Calculated properties

1. AlBi₂In [R-3m, No. 166]: PET-MAD-S 1.6 (machine-learned potential) E_f 0.11 eV atom⁻¹
2. CoFeNiPt [Pmmm, No. 47]: GGA-PBE (remark: doubtful: it includes the strain energy of another functional's geometry) E_f -0.14 eV atom⁻¹